Calculated properties

reaction Ru(C2H5)Cp(CO)2* → RuCp(CO)2* + C2H5* on Ru(0001) precovered with 1.3 (Cp) per nm², simulation cell of 1.59 nm² in the surface plane by rev-vdW-DF2 -> r(Ru···C) of the scissile bond in the transition structure 2.60 Å, abs(ν_imag) at the TS, rigid slab 333 cm-1, total net Bader charge of the adsorbed species in the TS geometry -1.03 e, ZPE(TS) − ZPE(reactant state) -0.11 eV